Computed values

| Crystal | Case | Theory | Result |
|---|---|---|---|
| sanbornite (barium disilicate) | interstitial oxygen | r2SCAN with HSE06 band edges | (-/2-) defect level above the top of the valence band 3.36 eV; (-/2-) defect level below the bottom of the conduction band 3.25 eV |
| melilite-type Ba$_{2}$MgGe$_{2}$O$_{7}$ | fluorine substitutional on oxygen, Wyckoff 4e, x = 0.36, y = 0.86, z = 0.73 | r2SCAN with HSE06 band edges | full width at half maximum of the emission band at 300 K for hole capture at charge -1 0.74 eV |